First-principles data

Q: What does HSE give for F on O's site in amorphous Ga-Zn oxide (Ga:Zn = 1:1) (remark: a learned potential made the glass; not checked against measurements)?
A: The standard deviation over sites of the Fermi level, counted upwards from the conduction band minimum, at which the ion takes two electrons and parts into a neutral O vacancy and a distant ion (charge +1) is 0.27 eV.